Simulation summary

compound  space group  system  method  result  experimental value
AgPd$_{2}$Zn  Fm$\bar{3}$m  -  HSEsol  electronic density of states near the Fermi level (within about 0.2 eV) 0.130 states/eV per atom  -
4H-S$_{2}$Sn  -  P = 8 GPa  r2SCAN+rVV10  theoretical lowest direct bandgap 1.615 eV  S2Sn (CdI2 type, P-3m1) at ambient pressure: smallest direct gap = 2.88 eV (single crystal, forbidden direct transitions, optical absorption)